First-principles data

r²SCAN run on Zr₆IrBi₂ (P6̄2m) finished: mean Bader charge (Zr) = 1.05 e, mean Bader charge (Ir) = -2.84 e, mean Bader charge (Bi) = -1.72 e
r²SCAN run on LiAgCl2 (I-42d) finished: computed least direct gap = 3.06 eV
r²SCAN run on VCrGeC (P-3m1) finished: mean Bader charge (V) = 1.28 e, mean Bader charge (Cr) = 1.11 e, mean Bader charge (Ge) = -0.70 e, mean Bader charge (C) = -1.69 e
r²SCAN run on Ca₂Pd₅Al₂Sn (P4/mbm) finished: states at Fermi level with spin-orbit coupling = 0.42 per eV per atom
r2SCAN+U run on Cu₂CoF₆ (Cc) finished: energy above hull = 85 meV/atom, density = 4.70 g/cm³
r2SCAN+rVV10 run on La₂AsSe (R3̄m) finished: wavelength (dip in reflectance) = 390 nm, reflectance (dip in reflectance) = 24 %
r²SCAN run on SrMnCoAs₂ (I4̄m2) finished: volume = 20.4 Å³/atom
r²SCAN run on RuIr₂Zn (P4/mmm) finished: wavelength (dip in reflectance) = 520 nm, reflectance (dip in reflectance) = 62 %